Calculated properties

We ran HSE06 hybrid DFT on ScCa2AsO6 [Fm-3m] and found that its heat of formation is -2.7 eV per atom.

When intermetallic InScBi [P4/nmm] is calculated with MACE-MPA-0 (machine-learned potential), the heat of formation is -0.3 eV per atom.

When the zirconium molybdenum carbide Zr3MoC4 [I4/mmm] is calculated with RPA@r2SCAN, the heat of formation is -0.7 eV per atom.

We ran PET-MAD-S 1.6+D3(BJ) (machine-learned potential) on MgCdHgS3 [C2221] and found that its heat of formation is -0.9 eV per atom.